monoclinic AsBa4BrClRh (P2/m) was studied in evGW@r²SCAN, where its calculated band gap equals 1.55 eV.

Within PET-OMat-S (machine-learned potential), RbPbIrH6 (P3m1) is found to have a shear modulus (Hill average) of 13.85 GPa, a Young's modulus (Hill average) of 34.56 GPa, an elastic constant C11 of 54.49 GPa, an elastic constant C12 of 29.50 GPa, an elastic constant C13 of 1.98 GPa and an elastic constant C33 of 40.67 GPa.

Sc4La3BiO12 (P1) (+2% biaxial strain in the (001) plane, other dimensions held) was studied in HSE06, where its calculated smallest direct gap equals 4.777 eV.

Within r²SCAN+rVV10, Ni2Sn3 (P-3m1) is found to have a formation energy of -0.02 eV/atom.

Within rVV10, tetragonal AgBHg2Se4 (I-4) (under biaxial strain of +0.8% in the (001) plane) is found to have a calculated band gap of 0.00 eV.

Within r²SCAN+SOC, orthorhombic AgAuCuNbTe4 (P222) is found to have a hole mass (harmonic mean over directions) of 0.400 m_e.

rhombohedral BeMgTe4Zn2 (R3m) (under biaxial strain of -2.4% in the (10-10) plane) was studied in MACE-MPA-0 (machine-learned potential), where its volume equals 28.4 Å³/atom.

Within PBEsol, CaAl3Zn (I4mm) is found to have a resistivity times mean free path, ρλ (in the basal plane) of 15.43 10⁻¹⁶ Ω m², a resistivity times mean free path, ρλ (along c) of 66.17 10⁻¹⁶ Ω m², a Poisson's ratio (Hill average) of 0.197, a longitudinal speed of sound in a polycrystal of 6.451 km/s, a transverse speed of sound in a polycrystal of 3.964 km/s and an elastic Debye temperature of 484.6 K.

Within SevenNet-0 (machine-learned potential), TaZr2 (P6/mmm) is found to have a bulk modulus of 112 GPa.

Within HSE06, HfPdCuSi2 (I-4m2) is found to have a density of states within about 0.2 eV of the Fermi level of 0.200 states/eV per atom.

A15 Nb3Sn (Pm-3n) was studied in PBEsol, where its density of states within about 0.2 eV of the Fermi level equals 1.493 states/eV per atom.

zinc-blende BeSe (F-43m) (+1.2% biaxial strain in the (111) plane) was studied in SevenNet-l3i5 (machine-learned potential), where its volume equals 17.7 Å³/atom.